Relaxed structures from a DFT study of interstitial Mg at the threading edge (a-type) dislocation in AlN (P63mc)

They can include metastable forms and reference structures, such as a clean host or a free molecule. Learned potentials proposed many of the starting structures, and made any amorphous part.

The defect in the dipole's cell (Al340MgN340, charge +1, net moment 1 μB), relaxed in r2SCAN:
681
Lattice="26.4386 0 -0.0002 1.6211 26.9622 -0.0001 0 0 9.9566" pbc="T T T"
Al 20.707 13.566 0.007
Al 17.787 13.771 0.004
Al 22.201 16.162 0.014
Al 19.312 16.415 0.02
Al 16.4 16.667 0.015
Al 13.466 16.86 -0.001
Al 18.017 19.335 0.042
Al 15.059 19.517 0.008
Al 16.885 22.112 0
Al 13.704 22.267 -0.001
Al 20.939 18.959 0.084
N 6.21 8.752 1.849
N 8.985 9.051 1.815
N 25.096 16.371 1.844
N 23.602 18.895 1.776
N 26.381 19.335 1.85
N 24.448 21.908 1.78
N 27.557 22.102 1.839
N 22.196 0.144 1.898
N 18.918 0.165 1.902
N 25.51 0.272 1.886
N 2.392 0.441 1.885
N 15.59 0.352 1.906
N 5.702 0.604 1.891
N 12.27 0.559 1.902
N 8.984 0.665 1.898
N 20.569 2.806 1.893
N 23.808 2.826 1.891
N 0.648 2.941 1.888
N 17.324 2.883 1.899
N 3.965 3.111 1.89
N 14.021 3.063 1.901
N 7.321 3.31 1.896
N 10.668 3.289 1.9
N 19.009 5.503 1.894
N 22.187 5.469 1.889
N 25.377 5.517 1.888
N 2.168 5.648 1.891
N 15.805 5.62 1.9
N 12.522 5.84 1.906
N 5.466 5.867 1.899
N 8.984 6.242 1.929
N 20.659 8.174 1.886
N 23.723 8.175 1.881
N 17.617 8.268 1.888
N 26.777 8.271 1.877
N 14.629 8.448 1.883
N 3.338 8.461 1.872
N 11.755 8.729 1.856
N 19.212 10.94 1.885
N 22.192 10.87 1.879
N 25.177 10.93 1.871
N 1.687 11.113 1.869
N 16.273 11.123 1.886
N 4.589 11.368 1.863
N 13.372 11.359 1.875
N 7.487 11.612 1.851
N 10.481 11.607 1.855
N 20.718 13.596 1.885
N 23.669 13.581 1.868
N 17.806 13.797 1.893
N 26.595 13.761 1.862
N 3.058 14.019 1.865
N 14.897 14.023 1.888
N 5.987 14.227 1.861
N 11.974 14.227 1.873
N 8.982 14.298 1.864
N 22.194 16.222 1.877
N 19.323 16.449 1.903
N 1.533 16.678 1.86
N 16.42 16.694 1.905
N 4.477 16.872 1.862
N 13.478 16.879 1.887
N 7.472 16.972 1.868
N 10.486 16.975 1.875
N 18.018 19.348 1.934
N 2.901 19.514 1.857
N 15.052 19.531 1.898
N 5.922 19.626 1.868
N 12.03 19.639 1.886
N 8.977 19.671 1.877
N 16.853 22.122 1.909
N 4.244 22.228 1.868
N 7.397 22.314 1.879
N 10.549 22.328 1.888
N 13.698 22.262 1.9
N 22.183 24.375 1.922
N 18.775 24.597 1.921
N 25.58 24.569 1.882
N 2.465 24.753 1.876
N 15.452 24.818 1.907
N 5.734 24.895 1.882
N 12.199 24.948 1.898
N 8.973 24.973 1.89
N 20.887 19.098 1.953
N 20.097 21.856 2.099
Al 25.114 18.11 2.443
Al 26.14 21.125 2.432
Al 2.729 21.293 2.449
Al 23.963 23.665 2.441
Al 27.309 23.875 2.444
Al 18.934 1.986 2.474
Al 22.188 1.96 2.471
Al 25.471 2.068 2.468
Al 2.342 2.231 2.468
Al 15.637 2.155 2.478
Al 5.672 2.406 2.47
Al 12.31 2.364 2.478
Al 8.99 2.478 2.474
Al 20.589 4.607 2.476
Al 23.79 4.625 2.473
Al 0.581 4.732 2.472
Al 17.382 4.685 2.479
Al 3.858 4.896 2.474
Al 14.124 4.856 2.482
Al 7.223 5.101 2.494
Al 10.778 5.078 2.501
Al 19.106 7.298 2.483
Al 22.191 7.263 2.479
Al 25.282 7.311 2.476
Al 1.912 7.435 2.477
Al 16.052 7.414 2.486
Al 4.908 7.627 2.478
Al 13.061 7.606 2.486
Al 7.724 7.93 2.486
Al 10.233 7.913 2.487
Al 20.682 9.96 2.484
Al 23.703 9.96 2.478
Al 17.686 10.06 2.487
Al 26.708 10.06 2.474
Al 14.74 10.246 2.483
Al 3.224 10.253 2.47
Al 6.12 10.521 2.467
Al 11.841 10.505 2.474
Al 8.982 10.748 2.468
Al 22.191 12.64 2.484
Al 19.207 12.716 2.492
Al 25.182 12.704 2.472
Al 1.683 12.9 2.467
Al 16.279 12.915 2.489
Al 13.371 13.145 2.481
Al 4.588 13.151 2.466
Al 7.502 13.359 2.471
Al 10.461 13.355 2.476
Al 20.697 15.348 2.504
Al 23.69 15.331 2.476
Al 26.619 15.533 2.461
Al 17.789 15.578 2.502
Al 3.07 15.807 2.462
Al 14.887 15.813 2.492
Al 6.002 15.998 2.468
Al 11.956 15.999 2.482
Al 8.98 16.065 2.474
Al 22.209 17.932 2.507
Al 19.332 18.207 2.528
Al 1.497 18.469 2.452
Al 16.462 18.489 2.508
Al 4.447 18.653 2.461
Al 13.507 18.665 2.488
Al 7.461 18.751 2.469
Al 10.494 18.754 2.477
Al 23.595 20.526 2.453
Al 18.322 21.136 2.498
Al 15.222 21.317 2.485
Al 5.847 21.41 2.461
Al 12.101 21.424 2.479
Al 8.976 21.455 2.47
Al 20.385 23.668 2.514
Al 17.043 23.906 2.483
Al 4.14 24.013 2.456
Al 7.372 24.103 2.465
Al 10.578 24.118 2.473
Al 13.789 24.052 2.48
Al 22.173 26.243 2.469
Al 18.833 26.41 2.472
Al 25.507 26.367 2.462
Al 2.395 26.537 2.462
Al 15.507 26.616 2.479
Al 5.701 26.688 2.464
Al 12.226 26.749 2.475
Al 8.974 26.772 2.47
Al 21.052 20.629 3.036
N 22.865 20.677 4.095
N 7.693 7.838 4.337
N 10.266 7.825 4.34
N 6.123 10.494 4.347
N 8.982 10.718 4.324
N 7.508 13.34 4.346
N 26.607 15.542 4.347
N 25.007 18.168 4.315
N 1.454 18.454 4.34
N 25.912 21.088 4.346
N 18.932 2.008 4.387
N 22.188 1.976 4.382
N 25.47 2.088 4.377
N 15.634 2.184 4.389
N 2.339 2.255 4.378
N 5.674 2.43 4.385
N 12.305 2.39 4.393
N 8.989 2.5 4.389
N 20.591 4.62 4.38
N 23.789 4.639 4.376
N 0.576 4.749 4.375
N 17.386 4.7 4.384
N 3.85 4.917 4.38
N 14.128 4.876 4.388
N 7.234 5.13 4.389
N 10.757 5.112 4.394
N 19.112 7.298 4.375
N 22.191 7.266 4.372
N 25.276 7.313 4.367
N 1.896 7.43 4.363
N 16.067 7.405 4.374
N 4.874 7.603 4.356
N 13.093 7.581 4.365
N 17.681 10.047 4.375
N 20.68 9.956 4.372
N 23.703 9.958 4.366
N 26.71 10.053 4.36
N 3.226 10.238 4.358
N 14.735 10.226 4.371
N 11.838 10.477 4.355
N 22.188 12.637 4.368
N 19.194 12.703 4.378
N 25.187 12.7 4.356
N 1.69 12.89 4.355
N 16.264 12.894 4.378
N 4.599 13.132 4.352
N 13.358 13.124 4.369
N 10.452 13.335 4.351
N 20.678 15.337 4.381
N 23.68 15.336 4.35
N 17.771 15.555 4.39
N 3.072 15.791 4.35
N 14.874 15.794 4.381
N 6.006 15.985 4.352
N 11.946 15.983 4.367
N 8.977 16.053 4.357
N 22.13 17.93 4.364
N 19.306 18.178 4.408
N 16.457 18.47 4.398
N 4.43 18.645 4.354
N 7.454 18.746 4.361
N 10.49 18.748 4.37
N 13.502 18.652 4.381
N 18.319 21.119 4.427
N 2.659 21.289 4.361
N 15.224 21.313 4.397
N 5.825 21.413 4.367
N 12.101 21.426 4.384
N 8.97 21.46 4.374
N 20.384 23.683 4.441
N 23.919 23.651 4.365
N 17.045 23.919 4.406
N 27.277 23.864 4.362
N 4.126 24.023 4.369
N 7.367 24.116 4.375
N 10.577 24.131 4.382
N 13.791 24.065 4.393
N 22.163 26.26 4.39
N 18.828 26.449 4.389
N 25.498 26.376 4.378
N 2.387 26.554 4.374
N 15.504 26.641 4.394
N 5.699 26.709 4.377
N 8.974 26.791 4.382
N 12.224 26.769 4.388
Al 12.533 5.847 4.941
Al 5.452 5.875 4.934
Al 8.983 6.296 4.857
Al 6.215 8.714 4.95
Al 8.983 8.991 4.938
Al 1.545 16.652 4.949
Al 23.486 18.984 4.948
Al 26.342 19.298 4.938
Al 24.178 21.879 4.935
Al 25.562 24.582 4.947
Al 2.454 24.767 4.95
Al 18.907 0.206 4.967
Al 22.191 0.173 4.956
Al 25.508 0.299 4.954
Al 15.58 0.393 4.969
Al 2.392 0.468 4.955
Al 5.703 0.627 4.957
Al 12.265 0.585 4.966
Al 8.983 0.685 4.96
Al 20.568 2.828 4.962
Al 23.809 2.849 4.957
Al 17.32 2.91 4.963
Al 0.648 2.966 4.955
Al 3.963 3.137 4.954
Al 14.018 3.091 4.962
Al 7.321 3.335 4.95
Al 10.666 3.316 4.954
Al 19.012 5.513 4.962
Al 22.188 5.48 4.961
Al 25.374 5.53 4.956
Al 15.813 5.63 4.959
Al 2.158 5.66 4.951
Al 20.66 8.17 4.968
Al 23.723 8.172 4.963
Al 17.618 8.258 4.97
Al 26.775 8.266 4.96
Al 3.332 8.446 4.958
Al 14.633 8.43 4.969
Al 11.75 8.693 4.956
Al 19.202 10.92 4.977
Al 22.192 10.858 4.972
Al 25.185 10.918 4.963
Al 1.697 11.097 4.958
Al 16.259 11.098 4.975
Al 4.603 11.343 4.956
Al 13.356 11.332 4.967
Al 7.498 11.581 4.956
Al 10.467 11.575 4.96
Al 20.705 13.569 4.986
Al 23.676 13.566 4.969
Al 17.78 13.762 4.986
Al 26.607 13.75 4.957
Al 3.078 13.994 4.954
Al 14.874 13.996 4.976
Al 6.003 14.205 4.957
Al 11.956 14.203 4.968
Al 8.981 14.28 4.96
Al 22.183 16.186 4.985
Al 19.282 16.392 5.017
Al 25.083 16.384 4.956
Al 16.392 16.669 4.992
Al 4.487 16.853 4.955
Al 13.46 16.86 4.978
Al 7.474 16.96 4.96
Al 10.479 16.962 4.967
Al 17.982 19.331 5.024
Al 2.879 19.496 4.951
Al 15.038 19.519 4.994
Al 5.914 19.62 4.957
Al 12.024 19.632 4.975
Al 8.972 19.667 4.965
Al 16.817 22.136 5.013
Al 27.459 22.085 4.953
Al 4.218 22.233 4.953
Al 7.39 22.322 4.959
Al 10.546 22.335 4.968
Al 13.691 22.27 4.98
Al 22.152 24.439 4.971
Al 18.732 24.676 4.995
Al 15.442 24.847 4.979
Al 5.732 24.914 4.955
Al 8.972 24.989 4.961
Al 12.196 24.966 4.969
Al 20.789 18.901 5.157
Al 19.837 22.011 5.159
N 11.755 8.73 6.834
N 6.21 8.751 6.827
N 8.984 9.051 6.794
N 25.177 10.932 6.849
N 1.685 11.117 6.847
N 4.588 11.368 6.841
N 7.487 11.612 6.829
N 10.481 11.607 6.834
N 23.67 13.582 6.844
N 26.59 13.773 6.842
N 3.058 14.02 6.843
N 5.987 14.228 6.84
N 8.982 14.298 6.843
N 22.196 16.206 6.841
N 25.076 16.406 6.83
N 1.531 16.678 6.837
N 4.474 16.871 6.841
N 7.471 16.972 6.846
N 23.541 19.007 6.803
N 26.36 19.318 6.812
N 2.883 19.507 6.835
N 5.914 19.625 6.846
N 24.083 21.794 6.84
N 27.431 22.057 6.845
N 22.191 0.145 6.87
N 18.912 0.176 6.885
N 25.5 0.258 6.866
N 2.385 0.433 6.864
N 15.584 0.364 6.882
N 5.7 0.601 6.87
N 12.269 0.559 6.881
N 8.983 0.664 6.876
N 20.569 2.808 6.872
N 23.807 2.825 6.868
N 0.645 2.936 6.867
N 17.322 2.887 6.878
N 3.962 3.108 6.869
N 14.019 3.067 6.878
N 7.32 3.308 6.875
N 10.667 3.289 6.879
N 19.009 5.504 6.872
N 22.187 5.47 6.867
N 25.377 5.517 6.865
N 2.167 5.647 6.869
N 15.804 5.622 6.878
N 12.521 5.841 6.884
N 5.465 5.866 6.877
N 8.983 6.242 6.907
N 20.66 8.175 6.864
N 23.723 8.175 6.859
N 17.617 8.269 6.866
N 26.777 8.272 6.855
N 14.629 8.45 6.862
N 3.337 8.462 6.85
N 19.212 10.942 6.864
N 22.192 10.872 6.857
N 16.274 11.126 6.865
N 13.372 11.36 6.854
N 20.717 13.599 6.863
N 17.809 13.807 6.875
N 14.898 14.024 6.865
N 11.974 14.227 6.852
N 19.334 16.483 6.9
N 16.42 16.696 6.879
N 13.479 16.879 6.865
N 10.486 16.975 6.854
N 20.942 19.141 6.947
N 18.033 19.349 6.897
N 15.06 19.529 6.882
N 12.032 19.637 6.866
N 8.974 19.67 6.855
N 16.863 22.112 6.904
N 4.209 22.217 6.851
N 7.387 22.311 6.859
N 10.547 22.326 6.868
N 13.702 22.259 6.88
N 22.168 24.407 6.881
N 25.54 24.526 6.86
N 18.745 24.64 6.894
N 2.442 24.73 6.856
N 15.45 24.818 6.887
N 5.726 24.888 6.861
N 12.199 24.947 6.877
N 8.97 24.97 6.868
N 20.021 21.946 6.955
Al 22.189 1.96 7.449
Al 25.467 2.06 7.446
Al 2.338 2.225 7.446
Al 5.671 2.404 7.449
Al 3.223 10.255 7.449
Al 6.12 10.521 7.446
Al 8.982 10.748 7.446
Al 25.182 12.706 7.45
Al 1.679 12.907 7.444
Al 4.587 13.152 7.444
Al 7.501 13.359 7.45
Al 26.605 15.554 7.437
Al 3.065 15.808 7.44
Al 6 15.999 7.446
Al 25.048 18.176 7.415
Al 1.469 18.47 7.43
Al 4.435 18.654 7.439
Al 7.457 18.751 7.447
Al 25.905 21.064 7.396
Al 2.667 21.282 7.422
Al 5.829 21.408 7.438
Al 8.972 21.455 7.448
Al 23.885 23.631 7.424
Al 27.272 23.845 7.427
Al 4.127 24.004 7.435
Al 7.367 24.1 7.444
Al 25.491 26.344 7.437
Al 2.385 26.523 7.439
Al 5.697 26.683 7.443
Al 8.973 26.77 7.448
Al 18.933 1.992 7.455
Al 15.634 2.161 7.458
Al 12.309 2.364 7.457
Al 8.99 2.478 7.453
Al 20.59 4.609 7.455
Al 23.791 4.625 7.451
Al 0.58 4.729 7.45
Al 17.382 4.687 7.458
Al 3.856 4.894 7.452
Al 14.123 4.858 7.461
Al 7.222 5.1 7.472
Al 10.777 5.078 7.48
Al 19.106 7.3 7.461
Al 22.191 7.264 7.457
Al 25.282 7.311 7.454
Al 1.912 7.435 7.455
Al 16.052 7.415 7.464
Al 4.907 7.627 7.456
Al 13.061 7.607 7.464
Al 7.724 7.93 7.465
Al 10.233 7.914 7.465
Al 20.682 9.962 7.462
Al 23.703 9.961 7.456
Al 17.686 10.061 7.465
Al 26.707 10.061 7.452
Al 14.741 10.248 7.461
Al 11.842 10.506 7.452
Al 22.191 12.643 7.461
Al 19.208 12.719 7.471
Al 16.282 12.921 7.467
Al 13.372 13.146 7.459
Al 10.461 13.356 7.454
Al 23.689 15.333 7.453
Al 20.699 15.353 7.482
Al 17.799 15.598 7.483
Al 14.891 15.815 7.469
Al 11.956 16 7.46
Al 8.979 16.065 7.452
Al 22.2 17.916 7.466
Al 19.398 18.286 7.53
Al 16.485 18.491 7.487
Al 13.512 18.664 7.468
Al 10.494 18.754 7.456
Al 22.682 20.551 7.463
Al 18.399 21.123 7.518
Al 15.235 21.314 7.477
Al 12.103 21.423 7.459
Al 20.383 23.695 7.486
Al 17.048 23.903 7.473
Al 10.577 24.117 7.452
Al 13.79 24.05 7.461
Al 22.169 26.253 7.453
Al 18.823 26.428 7.469
Al 15.507 26.616 7.459
Al 12.226 26.748 7.454
N 25.277 7.313 9.345
N 1.897 7.429 9.341
N 4.875 7.603 9.334
N 13.093 7.581 9.343
N 7.693 7.838 9.316
N 10.266 7.825 9.318
N 23.704 9.956 9.344
N 26.712 10.05 9.338
N 3.228 10.237 9.335
N 14.737 10.228 9.35
N 6.124 10.493 9.325
N 11.838 10.477 9.333
N 8.982 10.718 9.303
N 22.191 12.633 9.346
N 25.192 12.693 9.334
N 1.694 12.888 9.332
N 4.601 13.131 9.331
N 13.359 13.124 9.347
N 7.509 13.34 9.324
N 10.453 13.336 9.329
N 23.695 15.316 9.331
N 26.617 15.535 9.322
N 3.075 15.79 9.33
N 6.008 15.984 9.331
N 11.95 15.984 9.345
N 8.98 16.053 9.335
N 22.193 17.871 9.33
N 25.047 18.153 9.288
N 1.465 18.455 9.323
N 4.435 18.645 9.331
N 7.458 18.746 9.339
N 10.495 18.748 9.348
N 25.908 21.074 9.307
N 2.663 21.287 9.329
N 5.827 21.413 9.342
N 23.91 23.651 9.348
N 27.273 23.867 9.34
N 4.125 24.023 9.346
N 2.388 26.554 9.349
N 18.933 2.012 9.367
N 22.196 1.986 9.36
N 25.471 2.088 9.354
N 15.632 2.185 9.37
N 2.339 2.255 9.355
N 5.674 2.43 9.362
N 12.305 2.389 9.371
N 8.99 2.5 9.367
N 20.592 4.621 9.358
N 23.791 4.642 9.354
N 0.577 4.749 9.353
N 17.386 4.7 9.363
N 3.851 4.917 9.358
N 14.127 4.877 9.367
N 7.234 5.13 9.367
N 10.757 5.112 9.372
N 19.112 7.298 9.353
N 22.191 7.266 9.35
N 16.067 7.405 9.352
N 17.681 10.047 9.353
N 20.68 9.955 9.35
N 19.196 12.703 9.356
N 16.269 12.9 9.356
N 20.69 15.331 9.36
N 17.79 15.572 9.369
N 14.881 15.793 9.36
N 19.395 18.231 9.412
N 16.486 18.46 9.38
N 13.514 18.652 9.36
N 22.717 20.631 9.371
N 18.349 21.063 9.402
N 15.24 21.313 9.382
N 12.108 21.426 9.363
N 8.972 21.46 9.351
N 20.442 23.833 9.374
N 17.066 23.916 9.388
N 7.368 24.116 9.353
N 10.579 24.131 9.361
N 13.796 24.064 9.372
N 22.19 26.295 9.374
N 25.499 26.376 9.351
N 18.823 26.458 9.382
N 15.507 26.638 9.374
N 5.699 26.709 9.355
N 8.975 26.791 9.36
N 12.225 26.767 9.367
Al 8.983 6.296 9.836
Al 24.187 21.848 9.842
Al 18.912 0.205 9.939
Al 22.202 0.185 9.935
Al 25.51 0.299 9.929
Al 15.583 0.389 9.949
Al 2.392 0.469 9.932
Al 5.704 0.627 9.934
Al 12.268 0.582 9.943
Al 8.984 0.685 9.938
Al 20.57 2.829 9.939
Al 17.32 2.909 9.941
Al 23.812 2.853 9.935
Al 0.649 2.967 9.932
Al 3.963 3.137 9.931
Al 14.018 3.091 9.941
Al 7.321 3.335 9.928
Al 10.666 3.316 9.932
Al 19.012 5.512 9.941
Al 22.188 5.48 9.938
Al 25.375 5.531 9.934
Al 15.813 5.63 9.937
Al 2.159 5.66 9.928
Al 12.533 5.848 9.92
Al 5.452 5.875 9.912
Al 20.66 8.169 9.946
Al 23.724 8.171 9.941
Al 17.618 8.258 9.948
Al 26.776 8.264 9.938
Al 3.333 8.446 9.936
Al 14.633 8.431 9.947
Al 6.215 8.714 9.928
Al 11.75 8.693 9.934
Al 8.984 8.991 9.916
Al 22.192 10.855 9.95
Al 25.187 10.914 9.942
Al 1.699 11.095 9.936
Al 4.604 11.343 9.934
Al 13.357 11.333 9.946
Al 7.499 11.581 9.934
Al 10.468 11.576 9.938
Al 23.682 13.555 9.947
Al 26.61 13.746 9.932
Al 3.079 13.993 9.931
Al 6.004 14.205 9.934
Al 11.957 14.203 9.946
Al 8.982 14.28 9.938
Al 25.094 16.376 9.92
Al 1.549 16.653 9.924
Al 4.489 16.854 9.932
Al 7.476 16.96 9.937
Al 10.482 16.962 9.945
Al 23.528 18.974 9.872
Al 26.354 19.305 9.904
Al 2.887 19.499 9.924
Al 5.918 19.621 9.934
Al 8.976 19.667 9.942
Mg 20.166 21.916 9.936
Al 27.461 22.081 9.889
Al 4.22 22.233 9.924
Al 7.392 22.322 9.936
Al 10.55 22.335 9.945
Al 22.153 24.468 9.937
Al 25.559 24.581 9.921
Al 2.455 24.768 9.926
Al 5.733 24.914 9.932
Al 8.974 24.989 9.939
Al 12.2 24.964 9.946
Al 19.202 10.92 9.955
Al 16.261 11.101 9.952
Al 14.876 13.996 9.955
Al 12.032 19.632 9.952
Al 18.789 24.649 9.951
Al 15.458 24.837 9.953
